First-principles data

Calculations on (cyclopentadienyl)tris(dimethylamido)hafnium adsorbed on hydroxylated monoclinic ZrO2(-111), with 4.5 bridging OH per nm² (1.33 nm² cell) with r²SCAN+rVV10 (remark: a lower, reacted state exists; includes a rearrangement of the surface) yield a minimum Hf(molecule)–O(surface) distance of 2.10 Å, a minimum N(molecule)–Zr(surface) distance of 2.73 Å, a minimum N(molecule)–H(surface) distance of 1.99 Å, a maximum Hf-N bond elongation upon adsorption of 13 % and a net Bader charge of the adsorbed molecule of 0.03 e.